Computed values

Li2SiSe3 [Cmc2_1, No. 36] / AMSET without the carriers' screening of phonons (r2SCAN's bands fitted to HSE06's, with spin-orbit coupling) / relative contribution of polar optical phonons to electron scattering in the pure crystal at 600 K 91 % / n-type power factor anisotropy at 600 K (AMSET, best-axis peak over worst-axis value at the same doping) 3.3 / AMSET power factor at 600 K and optimal electron doping along the most favourable axis 11.0 μW/(cm K²) / electrical conductivity at an electron concentration of 10¹⁹ cm⁻³ and 600 K (AMSET) 15 S/cm / μe (n = 10¹⁹ cm⁻³, 600 K, AMSET) 10 cm²/(V s)
BaCu2Te2 (barium copper telluride) [Pnma, No. 62] / AMSET without the carriers' screening of phonons (r2SCAN's bands fitted to HSE06's, with spin-orbit coupling) / relative contribution of polar optical phonons to electron scattering in the pure crystal at 600 K 98 % / n-type power factor anisotropy at 600 K (AMSET, best-axis peak over worst-axis value at the same doping) 7.5 / AMSET power factor at 600 K and optimal electron doping along the most favourable axis 20.4 μW/(cm K²) / electrical conductivity at an electron concentration of 10¹⁹ cm⁻³ and 600 K (AMSET) 35 S/cm / μe (n = 10¹⁹ cm⁻³, 600 K, AMSET) 22 cm²/(V s)
K3P (potassium phosphide) [P6_3/mmc, No. 194] / AMSET without the carriers' screening of phonons (r2SCAN's bands fitted to HSE06's, with spin-orbit coupling) / relative contribution of polar optical phonons to electron scattering in the pure crystal at 600 K 99 % / n-type power factor anisotropy at 600 K (AMSET, best-axis peak over worst-axis value at the same doping) 1.4 / AMSET power factor at 600 K and optimal electron doping along the most favourable axis 3.1 μW/(cm K²) / electrical conductivity at an electron concentration of 10¹⁹ cm⁻³ and 600 K (AMSET) 53 S/cm / μe (n = 10¹⁹ cm⁻³, 600 K, AMSET) 33 cm²/(V s)
Cu2InAlS4 [I-4] / AMSET without the carriers' screening of phonons (r2SCAN's bands fitted to HSE06's, with spin-orbit coupling) / relative contribution of polar optical phonons to electron scattering in the pure crystal at 600 K 94 % / n-type power factor anisotropy at 600 K (AMSET, best-axis peak over worst-axis value at the same doping) 1.2 / AMSET power factor at 600 K and optimal electron doping along the most favourable axis 5.7 μW/(cm K²) / electrical conductivity at an electron concentration of 10¹⁹ cm⁻³ and 600 K (AMSET) 121 S/cm / μe (n = 10¹⁹ cm⁻³, 600 K, AMSET) 76 cm²/(V s)
In4Se3 [Pnnm] / AMSET without the carriers' screening of phonons (r2SCAN's bands fitted to HSE06's, with spin-orbit coupling) / relative contribution of polar optical phonons to electron scattering in the pure crystal at 600 K 97 % / n-type power factor anisotropy at 600 K (AMSET, best-axis peak over worst-axis value at the same doping) 1.8 / AMSET power factor at 600 K and optimal electron doping along the most favourable axis 13.1 μW/(cm K²) / electrical conductivity at an electron concentration of 10¹⁹ cm⁻³ and 600 K (AMSET) 165 S/cm / μe (n = 10¹⁹ cm⁻³, 600 K, AMSET) 103 cm²/(V s)
BaLaCuTe3 (barium lanthanum copper telluride) [Pnma, No. 62] / AMSET without the carriers' screening of phonons (r2SCAN's bands fitted to HSE06's, with spin-orbit coupling) / relative contribution of polar optical phonons to electron scattering in the pure crystal at 600 K 98 % / n-type power factor anisotropy at 600 K (AMSET, best-axis peak over worst-axis value at the same doping) 3.9 / AMSET power factor at 600 K and optimal electron doping along the most favourable axis 7.2 μW/(cm K²) / electrical conductivity at an electron concentration of 10¹⁹ cm⁻³ and 600 K (AMSET) 24 S/cm / μe (n = 10¹⁹ cm⁻³, 600 K, AMSET) 15 cm²/(V s)
InSb3Se6 [R3m] / AMSET without the carriers' screening of phonons (r2SCAN's bands fitted to HSE06's, with spin-orbit coupling) / relative contribution of polar optical phonons to electron scattering in the pure crystal at 600 K 92 % / n-type power factor anisotropy at 600 K (AMSET, best-axis peak over worst-axis value at the same doping) 1.0 / AMSET power factor at 600 K and optimal electron doping along the most favourable axis 13.1 μW/(cm K²) / electrical conductivity at an electron concentration of 10¹⁹ cm⁻³ and 600 K (AMSET) 137 S/cm / μe (n = 10¹⁹ cm⁻³, 600 K, AMSET) 85 cm²/(V s)
K2AgP (potassium silver phosphide) [Cmcm, No. 63] / AMSET without the carriers' screening of phonons (r2SCAN's bands fitted to HSE06's, with spin-orbit coupling) / relative contribution of polar optical phonons to electron scattering in the pure crystal at 600 K 98 % / n-type power factor anisotropy at 600 K (AMSET, best-axis peak over worst-axis value at the same doping) 6.7 / AMSET power factor at 600 K and optimal electron doping along the most favourable axis 9.7 μW/(cm K²) / electrical conductivity at an electron concentration of 10¹⁹ cm⁻³ and 600 K (AMSET) 26 S/cm / μe (n = 10¹⁹ cm⁻³, 600 K, AMSET) 16 cm²/(V s)
MgHgZn2Se4 [I-42m] / AMSET without the carriers' screening of phonons (r2SCAN's bands fitted to HSE06's, with spin-orbit coupling) / relative contribution of polar optical phonons to electron scattering in the pure crystal at 600 K 97 % / n-type power factor anisotropy at 600 K (AMSET, best-axis peak over worst-axis value at the same doping) 1.1 / AMSET power factor at 600 K and optimal electron doping along the most favourable axis 3.4 μW/(cm K²) / electrical conductivity at an electron concentration of 10¹⁹ cm⁻³ and 600 K (AMSET) 126 S/cm / μe (n = 10¹⁹ cm⁻³, 600 K, AMSET) 78 cm²/(V s)
Ta2Pd3Se8 (tantalum palladium selenide) [Pbam, No. 55] / AMSET without the carriers' screening of phonons (r2SCAN's bands fitted to HSE06's, with spin-orbit coupling) / relative contribution of polar optical phonons to electron scattering in the pure crystal at 600 K 91 % / n-type power factor anisotropy at 600 K (AMSET, best-axis peak over worst-axis value at the same doping) 4.0 / AMSET power factor at 600 K and optimal electron doping along the most favourable axis 47.6 μW/(cm K²) / electrical conductivity at an electron concentration of 10¹⁹ cm⁻³ and 600 K (AMSET) 71 S/cm / μe (n = 10¹⁹ cm⁻³, 600 K, AMSET) 44 cm²/(V s)
ZnAlAsSe [R3m, No. 160] / AMSET without the carriers' screening of phonons (r2SCAN's bands fitted to HSE06's, with spin-orbit coupling) / relative contribution of polar optical phonons to electron scattering in the pure crystal at 600 K 97 % / n-type power factor anisotropy at 600 K (AMSET, best-axis peak over worst-axis value at the same doping) 1.1 / AMSET power factor at 600 K and optimal electron doping along the most favourable axis 6.7 μW/(cm K²) / electrical conductivity at an electron concentration of 10¹⁹ cm⁻³ and 600 K (AMSET) 232 S/cm / μe (n = 10¹⁹ cm⁻³, 600 K, AMSET) 145 cm²/(V s)
monoclinic Ga2S3 [Cc] / AMSET without the carriers' screening of phonons (r2SCAN's bands fitted to HSE06's, with spin-orbit coupling) / relative contribution of polar optical phonons to electron scattering in the pure crystal at 600 K 96 % / n-type power factor anisotropy at 600 K (AMSET, best-axis peak over worst-axis value at the same doping) 1.9 / AMSET power factor at 600 K and optimal electron doping along the most favourable axis 4.1 μW/(cm K²) / electrical conductivity at an electron concentration of 10¹⁹ cm⁻³ and 600 K (AMSET) 48 S/cm / μe (n = 10¹⁹ cm⁻³, 600 K, AMSET) 30 cm²/(V s)
ScInS3 (scandium indium sulfide) [Cmc2_1, No. 36] / AMSET without the carriers' screening of phonons (r2SCAN's bands fitted to HSE06's, with spin-orbit coupling) / relative contribution of polar optical phonons to electron scattering in the pure crystal at 600 K 95 % / n-type power factor anisotropy at 600 K (AMSET, best-axis peak over worst-axis value at the same doping) 39.2 / AMSET power factor at 600 K and optimal electron doping along the most favourable axis 17.5 μW/(cm K²) / electrical conductivity at an electron concentration of 10¹⁹ cm⁻³ and 600 K (AMSET) 7 S/cm / μe (n = 10¹⁹ cm⁻³, 600 K, AMSET) 5 cm²/(V s)
Ag2InGaS4 [I-4] / AMSET without the carriers' screening of phonons (r2SCAN's bands fitted to HSE06's, with spin-orbit coupling) / relative contribution of polar optical phonons to electron scattering in the pure crystal at 600 K 93 % / n-type power factor anisotropy at 600 K (AMSET, best-axis peak over worst-axis value at the same doping) 1.0 / AMSET power factor at 600 K and optimal electron doping along the most favourable axis 4.3 μW/(cm K²) / electrical conductivity at an electron concentration of 10¹⁹ cm⁻³ and 600 K (AMSET) 122 S/cm / μe (n = 10¹⁹ cm⁻³, 600 K, AMSET) 76 cm²/(V s)
Sc3InS6 [R3] / AMSET without the carriers' screening of phonons (r2SCAN's bands fitted to HSE06's, with spin-orbit coupling) / relative contribution of polar optical phonons to electron scattering in the pure crystal at 600 K 99 % / n-type power factor anisotropy at 600 K (AMSET, best-axis peak over worst-axis value at the same doping) 2.7 / AMSET power factor at 600 K and optimal electron doping along the most favourable axis 11.6 μW/(cm K²) / electrical conductivity at an electron concentration of 10¹⁹ cm⁻³ and 600 K (AMSET) 9 S/cm / μe (n = 10¹⁹ cm⁻³, 600 K, AMSET) 6 cm²/(V s)
ZnIn2Se4 (zinc indium selenide) [I-4, No. 82] / AMSET without the carriers' screening of phonons (r2SCAN's bands fitted to HSE06's, with spin-orbit coupling) / relative contribution of polar optical phonons to electron scattering in the pure crystal at 600 K 97 % / n-type power factor anisotropy at 600 K (AMSET, best-axis peak over worst-axis value at the same doping) 1.2 / AMSET power factor at 600 K and optimal electron doping along the most favourable axis 4.3 μW/(cm K²) / electrical conductivity at an electron concentration of 10¹⁹ cm⁻³ and 600 K (AMSET) 131 S/cm / μe (n = 10¹⁹ cm⁻³, 600 K, AMSET) 82 cm²/(V s)